tetragonal PrAgAl₃ [I4mm] ((100) biaxial strain, ε = -0.75%) was studied in r2SCAN, where its cell volume per atom equals 20.5 Å3/atom.

hexagonal Y₃PdIn₅ [P6̄2m] was studied in HISS, where its computed bandgap energy equals 0.00 eV.

monoclinic Ag₄PbGeSe₂Te₄ [Cm] was studied in r2SCAN, where its cell volume per atom equals 29.2 Å3/atom.

W3Si2 [P4/mbm] (+1% biaxial strain in the (001) plane) was studied in HSE06, where its computed bandgap energy equals 0.00 eV.

tetragonal Ni₅Al [P4/mmm] was studied in PBEsol, where its density of electronic states g(E) within roughly 0.2 eV on either side of the Fermi level equals 1.209 states/eV per atom, its DOS spin polarization near EF equals -39.87 % and its maximum atom-resolved spin moment equals 0.520 μ_B.

tetragonal KHBr₂ [I4/mcm] (under +4.5% shear between [001] and [100]) was studied in HSE06, where its me* equals 0.35 m_e.

rutile VO₂ (uniaxial strain ε = -2.4% along [110]) was studied in r2SCAN, where its density of electronic states g(E) within roughly 0.2 eV on either side of the Fermi level equals 0.465 states/eV per atom, its DOS spin polarization near EF equals 100 %, its maximum atom-resolved spin moment equals 1.138 μ_B, its E(ε) − E(0) equals 9.225 meV atom⁻¹ and its uniaxial stress (tension positive) equals -12.40 GPa.

Within DD-RSH-CAM, triclinic C₁₁H₁₇NO₃ [P1] (at 4 GPa) is found to have a computed lowest direct bandgap of 7.497 eV.

orthorhombic PdSn₃ [Pmmn] ((001) biaxial strain, ε = -0.5%) was studied in r2SCAN, where its length of lattice vector a equals 3.507 Å, its unit-cell parameter b equals 5.982 Å, its c-axis lattice parameter equals 8.880 Å, its density ρ equals 8.246 g/cm3, its mean nearest-neighbour distance equals 2.781 Å and its distance from palladium to the closest atom in its first coordination shell equals 2.761 Å.

Within r2SCAN, Mn8Sn [I4/mmm] (+2% uniaxial strain along [001]) is found to have a density of electronic states g(E) within roughly 0.2 eV on either side of the Fermi level of 1.029 states/eV per atom, an E(ε) − E(0) of 2.913 meV atom⁻¹ and a uniaxial stress (tension positive) of 4.005 GPa.

Within MACE-MPA-0 (machine-learned potential), orthorhombic La₂Fe₂Ag [Cmmm] (remark: without LO-TO splitting) is found to have a maximum zone-center phonon frequency (no LO-TO splitting) of 162 cm⁻¹.

Within r2SCAN, monoclinic ZnN₆ [C2] (at 4 GPa) (remark: doubtful) is found to have a me* of 0.98 m_e.

Within HSE06, tetragonal Pb₂Zn₂SeTe₃ [P4̄m2] (at the lattice parameters of Cd₂Zn₂SeTe₃) is found to have an E_onset (α = 10 μm⁻¹) of 1.719 eV, a spectral reflectance at 589 nm of 30.85 %, a n(589 nm) of 3.376, an extinction coefficient k at 589 nm of 0.616, a n(193 nm) of 1.539 and an extinction coefficient k at 193 nm of 2.253.

Within LDA, orthorhombic LiCoF₄ [Cmmm] (remark: not the ground state; doubtful: it includes the strain energy of another functional's geometry) is found to have an E_form of -2.39 eV atom⁻¹.

Within r2SCAN, Cd2ZnC10N4O8H14Cl4 [P-1] (remark: doubtful) is found to have a mh* (harmonic average over directions) of 3.080 m_e.

Within r2SCAN+rVV10, C2BrNO [P-1] (on the lattice of C2ClNO) is found to have a me* of 2.01 m_e.

Within r2SCAN+rVV10, monoclinic C₃H₅AuClN [P2₁/m] is found to have a computed bandgap energy of 4.06 eV.

Within rev-vdW-DF2, GaBr2 [C2/m] (at 6 GPa) is found to have an E_onset (α = 10 μm⁻¹) of 2.848 eV, a spectral reflectance at 589 nm of 20.91 %, a n(589 nm) of 2.685, an extinction coefficient k at 589 nm of 0.001, a n(193 nm) of 2.128 and an extinction coefficient k at 193 nm of 1.392.

tetragonal SiNbO₄ [I4̄m2] was studied in r2SCAN, where its E_form equals -2.63 eV atom⁻¹.

rhombohedral InCoF₆ [R3̄] was studied in WC, where its net magnetic moment μ equals 0.50 μB/atom.

rhombohedral SbBSe [R3̄m] was studied in HSE06 (remark: doubtful: it includes the strain energy of another functional's geometry), where its E_form equals 0.53 eV atom⁻¹.

Within rev-vdW-DF2, TaW2ReS8 [Cm] (+1% uniaxial strain along [001]) is found to have a cell volume per atom of 18.0 Å3/atom.

Within AM05, tetragonal Sc₃ZrNi₂ [P4/mmm] (at the lattice parameters of Sc₃ZrPd₂) is found to have a density of electronic states g(E) within roughly 0.2 eV on either side of the Fermi level of 1.142 states/eV per atom.

Within LDA, HfNbC2 [P4/mmm] is found to have an E_form of -0.87 eV atom⁻¹.